First-principles data

Q: What does a collision-limit estimate on ωB97M(2)//PBE0-D3(BJ) give for the gas-phase reaction LaCp3 → LaCp2 + Cp (remark: not checked against measurements)?
A: The log10 of an upper bound on the high-pressure rate constant in s⁻¹ at 200 °C is -25.6, the log10 of an upper bound on the high-pressure rate constant in s⁻¹ at 300 °C is -17.4 and the log10 of an upper bound on the high-pressure rate constant in s⁻¹ at 400 °C is -11.6.

Task: estimate the result of a collision-limit estimate on CCSD(T)//PBE0-D3(BJ) for the gas-phase reaction HfCl3(OSiH3) → HfCl2(OSiH3) + Cl (remark: not checked against measurements).
Answer: log10 of an upper bound on the high-pressure rate constant in s⁻¹ at 200 °C -38.5, log10 of an upper bound on the high-pressure rate constant in s⁻¹ at 300 °C -28.8 and log10 of an upper bound on the high-pressure rate constant in s⁻¹ at 400 °C -21.9

Task: estimate the result of a collision-limit estimate on r²SCAN-D4//PBE0-D3(BJ) for the gas-phase reaction Cu(iPr-amd)2 → Cu(iPr-amd) + iPr-amd (iPr-amd: N,N'-diisopropylacetamidinato) (remark: not checked against measurements).
Answer: log10 of an upper bound on the high-pressure rate constant in s⁻¹ at 400 °C -1.1

Q: What does a collision-limit estimate on ωB97M(2)//PBE0-D3(BJ) give for the gas-phase reaction W(CO)5(NCMe) → W(CO)4(NCMe) + CO (NCMe: acetonitrile) (remark: not checked against measurements)?
A: The log10 of an upper bound on the high-pressure rate constant in s⁻¹ at 200 °C is -1.4, the log10 of an upper bound on the high-pressure rate constant in s⁻¹ at 300 °C is 2.1 and the log10 of an upper bound on the high-pressure rate constant in s⁻¹ at 400 °C is 4.5.

Q: What does a collision-limit estimate on PBE0-D3(BJ) give for the gas-phase reaction Mo(CO)5(NCMe) → Mo(CO)4(NCMe) + CO (NCMe: acetonitrile) (remark: not checked against measurements)?
A: The log10 of an upper bound on the high-pressure rate constant in s⁻¹ at 200 °C is 0.7, the log10 of an upper bound on the high-pressure rate constant in s⁻¹ at 300 °C is 3.8 and the log10 of an upper bound on the high-pressure rate constant in s⁻¹ at 400 °C is 6.0.

Q: What does a collision-limit estimate on r²SCAN-D4//PBE0-D3(BJ) give for the gas-phase reaction HfCpCl3 → HfCpCl2 + Cl (remark: not checked against measurements)?
A: The log10 of an upper bound on the high-pressure rate constant in s⁻¹ at 200 °C is -37.0, the log10 of an upper bound on the high-pressure rate constant in s⁻¹ at 300 °C is -27.6 and the log10 of an upper bound on the high-pressure rate constant in s⁻¹ at 400 °C is -21.1.

Task: estimate the result of a collision-limit estimate on r²SCAN-D4//PBE0-D3(BJ) for the gas-phase reaction LaCp2(SMe) → LaCp2 + SMe (remark: not checked against measurements).
Answer: log10 of an upper bound on the high-pressure rate constant in s⁻¹ at 200 °C -19.9, log10 of an upper bound on the high-pressure rate constant in s⁻¹ at 300 °C -13.1 and log10 of an upper bound on the high-pressure rate constant in s⁻¹ at 400 °C -8.3

Task: estimate the result of a collision-limit estimate on CCSD(T)//PBE0-D3(BJ) for the gas-phase reaction AlMeCl2(SMe2) → AlMeCl2 + Me2S (remark: not checked against measurements).
Answer: log10 of an upper bound on the high-pressure rate constant in s⁻¹ at 200 °C 7.5, log10 of an upper bound on the high-pressure rate constant in s⁻¹ at 300 °C 9.4 and log10 of an upper bound on the high-pressure rate constant in s⁻¹ at 400 °C 10.7

Q: What does a collision-limit estimate on PBE0-D3(BJ) give for the gas-phase reaction Mn(CF3)(CO)5 → Mn(CO)5 + CF3 (remark: not checked against measurements)?
A: The log10 of an upper bound on the high-pressure rate constant in s⁻¹ at 200 °C is -3.7, the log10 of an upper bound on the high-pressure rate constant in s⁻¹ at 300 °C is 0.3 and the log10 of an upper bound on the high-pressure rate constant in s⁻¹ at 400 °C is 3.1.

Q: What does a collision-limit estimate on ωB97M-V//PBE0-D3(BJ) give for the gas-phase reaction Ti(NH2)(OMe)3 → Ti(OMe)3 + NH2 (remark: not checked against measurements)?
A: The log10 of an upper bound on the high-pressure rate constant in s⁻¹ at 200 °C is -17.0, the log10 of an upper bound on the high-pressure rate constant in s⁻¹ at 300 °C is -10.8 and the log10 of an upper bound on the high-pressure rate constant in s⁻¹ at 400 °C is -6.5.

Q: What does a collision-limit estimate on ωB97M(2)//PBE0-D3(BJ) give for the gas-phase reaction [ZnMeI]2 → 2 ZnMeI (remark: not checked against measurements)?
A: The log10 of an upper bound on the high-pressure rate constant in s⁻¹ at 200 °C is 10.8, the log10 of an upper bound on the high-pressure rate constant in s⁻¹ at 300 °C is 11.9 and the log10 of an upper bound on the high-pressure rate constant in s⁻¹ at 400 °C is 12.6.

Task: estimate the result of a collision-limit estimate on CCSD(T)//PBE0-D3(BJ) for the gas-phase reaction Cr(CO)5(PH3) → Cr(CO)5 + PH3 (remark: not checked against measurements; the program warned about an electronic state).
Answer: log10 of an upper bound on the high-pressure rate constant in s⁻¹ at 200 °C 0.6, log10 of an upper bound on the high-pressure rate constant in s⁻¹ at 300 °C 3.6 and log10 of an upper bound on the high-pressure rate constant in s⁻¹ at 400 °C 5.7

Task: estimate the result of a collision-limit estimate on ωB97M-V//PBE0-D3(BJ) for the gas-phase reaction [Ga(CF3)3]2 → 2 Ga(CF3)3 (remark: not checked against measurements).
Answer: log10 of an upper bound on the high-pressure rate constant in s⁻¹ at 200 °C 9.5, log10 of an upper bound on the high-pressure rate constant in s⁻¹ at 300 °C 11.2 and log10 of an upper bound on the high-pressure rate constant in s⁻¹ at 400 °C 12.4

Task: estimate the result of a collision-limit estimate on ωB97M-V//PBE0-D3(BJ) for the gas-phase reaction Cr(CO)5(NCMe) → Cr(CO)4(NCMe) + CO (NCMe: acetonitrile) (remark: not checked against measurements).
Answer: log10 of an upper bound on the high-pressure rate constant in s⁻¹ at 200 °C 2.8, log10 of an upper bound on the high-pressure rate constant in s⁻¹ at 300 °C 5.6 and log10 of an upper bound on the high-pressure rate constant in s⁻¹ at 400 °C 7.5

Q: What does a collision-limit estimate on PBE0-D3(BJ) give for the gas-phase reaction MoCl3(NMe2)2 → MoCl3(NMe2) + NMe2 (remark: not checked against measurements)?
A: The log10 of an upper bound on the high-pressure rate constant in s⁻¹ at 200 °C is -0.6 and the log10 of an upper bound on the high-pressure rate constant in s⁻¹ at 300 °C is 2.8.

Q: What does a collision-limit estimate on PBE0-D3(BJ) give for the gas-phase reaction SnCpMe3 → SnCpMe2 + Me (remark: not checked against measurements)?
A: The log10 of an upper bound on the high-pressure rate constant in s⁻¹ at 400 °C is -2.8.

Task: estimate the result of a collision-limit estimate on CCSD(T)//PBE0-D3(BJ) for the gas-phase reaction HfCl3(OAc) → HfCl3 + OAc (remark: not checked against measurements; the program warned about an electronic state).
Answer: log10 of an upper bound on the high-pressure rate constant in s⁻¹ at 200 °C -42.4, log10 of an upper bound on the high-pressure rate constant in s⁻¹ at 300 °C -31.7 and log10 of an upper bound on the high-pressure rate constant in s⁻¹ at 400 °C -24.2

Q: What does a collision-limit estimate on r²SCAN-D4//PBE0-D3(BJ) give for the gas-phase reaction In(NMe2)2(OH) → In(NMe2)2 + OH (remark: not checked against measurements)?
A: The log10 of an upper bound on the high-pressure rate constant in s⁻¹ at 300 °C is -11.7.

Q: What does a collision-limit estimate on PBE0-D3(BJ) give for the gas-phase reaction Ru(iPr-amd)2(CO)2 → Ru(iPr-amd)(CO)2 + iPr-amd (iPr-amd: N,N'-diisopropylacetamidinato) (remark: not checked against measurements)?
A: The log10 of an upper bound on the high-pressure rate constant in s⁻¹ at 400 °C is -0.5.

Task: estimate the result of a collision-limit estimate on r²SCAN-D4//PBE0-D3(BJ) for the gas-phase reaction W(CO)5(PH3) → W(CO)4(PH3) + CO (remark: not checked against measurements).
Answer: log10 of an upper bound on the high-pressure rate constant in s⁻¹ at 200 °C -4.1, log10 of an upper bound on the high-pressure rate constant in s⁻¹ at 300 °C -0.2 and log10 of an upper bound on the high-pressure rate constant in s⁻¹ at 400 °C 2.6

Q: What does a collision-limit estimate on r²SCAN-D4//PBE0-D3(BJ) give for the gas-phase reaction Ti(hmds)(OMe)3 → Ti(OMe)3 + hmds (hmds: bis(trimethylsilyl)amido) (remark: not checked against measurements)?
A: The log10 of an upper bound on the high-pressure rate constant in s⁻¹ at 200 °C is -19.2, the log10 of an upper bound on the high-pressure rate constant in s⁻¹ at 300 °C is -12.0 and the log10 of an upper bound on the high-pressure rate constant in s⁻¹ at 400 °C is -7.0.

Q: What does a collision-limit estimate on ωB97M(2)//PBE0-D3(BJ) give for the gas-phase reaction Zr(iBu)(OMe)3 → Zr(OMe)3 + iBu (remark: not checked against measurements)?
A: The log10 of an upper bound on the high-pressure rate constant in s⁻¹ at 400 °C is -1.9.

Q: What does a collision-limit estimate on CCSD(T)//PBE0-D3(BJ) give for the gas-phase reaction CrCp2 → CrCp + Cp (remark: not checked against measurements; a ground state's spin is unsure; the program warned about an electronic state)?
A: The log10 of an upper bound on the high-pressure rate constant in s⁻¹ at 200 °C is -26.4, the log10 of an upper bound on the high-pressure rate constant in s⁻¹ at 300 °C is -18.2 and the log10 of an upper bound on the high-pressure rate constant in s⁻¹ at 400 °C is -12.4.

Q: What does a collision-limit estimate on r²SCAN-D4//PBE0-D3(BJ) give for the gas-phase reaction [InMeCl2]2 → 2 InMeCl2 (remark: not checked against measurements)?
A: The log10 of an upper bound on the high-pressure rate constant in s⁻¹ at 200 °C is 4.6, the log10 of an upper bound on the high-pressure rate constant in s⁻¹ at 300 °C is 7.2 and the log10 of an upper bound on the high-pressure rate constant in s⁻¹ at 400 °C is 9.0.

Q: What does a collision-limit estimate on r²SCAN-D4//PBE0-D3(BJ) give for the gas-phase reaction AlMeCl2(OMe2) → AlMeCl2 + Me2O (remark: not checked against measurements)?
A: The log10 of an upper bound on the high-pressure rate constant in s⁻¹ at 200 °C is 5.9, the log10 of an upper bound on the high-pressure rate constant in s⁻¹ at 300 °C is 8.0 and the log10 of an upper bound on the high-pressure rate constant in s⁻¹ at 400 °C is 9.5.

Q: What does a collision-limit estimate on CCSD(T)//PBE0-D3(BJ) give for the gas-phase reaction Cu(acac)(CNMe) → Cu(acac) + CNMe (CNMe: methyl isocyanide, acac: acetylacetonato) (remark: not checked against measurements)?
A: The log10 of an upper bound on the high-pressure rate constant in s⁻¹ at 200 °C is -2.0, the log10 of an upper bound on the high-pressure rate constant in s⁻¹ at 300 °C is 1.4 and the log10 of an upper bound on the high-pressure rate constant in s⁻¹ at 400 °C is 3.7.

Q: What does a collision-limit estimate on PBE0-D3(BJ) give for the gas-phase reaction ZrCl(OMe)3 → ZrCl(OMe)2 + OMe (remark: not checked against measurements)?
A: The log10 of an upper bound on the high-pressure rate constant in s⁻¹ at 200 °C is -30.8, the log10 of an upper bound on the high-pressure rate constant in s⁻¹ at 300 °C is -22.0 and the log10 of an upper bound on the high-pressure rate constant in s⁻¹ at 400 °C is -15.8.

Q: What does a collision-limit estimate on ωB97M(2)//PBE0-D3(BJ) give for the gas-phase reaction [Lu(OMe)3]2 → 2 Lu(OMe)3 (remark: not checked against measurements)?
A: The log10 of an upper bound on the high-pressure rate constant in s⁻¹ at 200 °C is -12.3, the log10 of an upper bound on the high-pressure rate constant in s⁻¹ at 300 °C is -6.7 and the log10 of an upper bound on the high-pressure rate constant in s⁻¹ at 400 °C is -2.8.

Task: estimate the result of a collision-limit estimate on r²SCAN-D4//PBE0-D3(BJ) for the gas-phase reaction Mo(Me-amd)3 → Mo(Me-amd)2 + Me-amd (Me-amd: N,N'-dimethylacetamidinato) (remark: not checked against measurements).
Answer: log10 of an upper bound on the high-pressure rate constant in s⁻¹ at 200 °C -16.7, log10 of an upper bound on the high-pressure rate constant in s⁻¹ at 300 °C -10.2 and log10 of an upper bound on the high-pressure rate constant in s⁻¹ at 400 °C -5.6

Task: estimate the result of a collision-limit estimate on ωB97M(2)//PBE0-D3(BJ) for the gas-phase reaction TiH(OMe)3 → Ti(OMe)3 + H (remark: not checked against measurements).
Answer: log10 of an upper bound on the high-pressure rate constant in s⁻¹ at 200 °C -10.4, log10 of an upper bound on the high-pressure rate constant in s⁻¹ at 300 °C -5.6 and log10 of an upper bound on the high-pressure rate constant in s⁻¹ at 400 °C -2.2

Q: What does a collision-limit estimate on PBE0-D3(BJ) give for the gas-phase reaction [Sr(OMe)2]2 → 2 Sr(OMe)2 (remark: not checked against measurements)?
A: The log10 of an upper bound on the high-pressure rate constant in s⁻¹ at 300 °C is -1.3 and the log10 of an upper bound on the high-pressure rate constant in s⁻¹ at 400 °C is 1.8.

Task: estimate the result of a collision-limit estimate on CCSD(T)//PBE0-D3(BJ) for the gas-phase reaction [ZnMe(OEt)]2 → 2 ZnMe(OEt) (remark: not checked against measurements).
Answer: log10 of an upper bound on the high-pressure rate constant in s⁻¹ at 200 °C -0.1, log10 of an upper bound on the high-pressure rate constant in s⁻¹ at 300 °C 3.2 and log10 of an upper bound on the high-pressure rate constant in s⁻¹ at 400 °C 5.5